Calculated properties

Within r²SCAN, Pt₂GaB₂ in C2/m is found to have a net magnetization of 0.00 μB/atom.
LaAuRuO₄ in P2₁/m was studied in r²SCAN, where its average volume per atom equals 14.7 A^3/atom.
Ti₅Cu₈Zn₃ in Pm3̄m was studied in r²SCAN, where its incompressibility equals 142 GPa.
La2MoO5 in Pnma was studied in r²SCAN, where its mass density equals 5.87 g/cm³, its ΔE vs. competing phases equals 109 meV atom⁻¹ and its cohesive energy equals 6.54 eV atom⁻¹.